compound, system, method, remark, result
Ge(100)-(2×1):Cl with one Cl on each dimer atom, "etch step (*Ge)2GeCl2 + HCl(g) → (*Ge)GeCl3 + *GeH (HCl breaking the Ge-Ge back bond; once the site has reacted with 1 HCl), surface unit cell of 1.28 nm²", r2SCAN+rVV10, this method missed its lab check on barriers; includes the strain of a crowded layer, "intrinsic activation energy (relative to the adsorbed reactant) 1.49 eV; E_TS − E_separated reactants 1.30 eV; E_b,rev 1.49 eV; effective barrier, defined as the largest rise from any state to a later state 1.49 eV"
elementary step CHCHCHCHC* + O* → CHCCHCHC* + OH* on Ni(111), -, RPBE//rev-vdW-DF2, a much lower path may exist, reaction barrier referenced to the separately adsorbed reactants 1.45 eV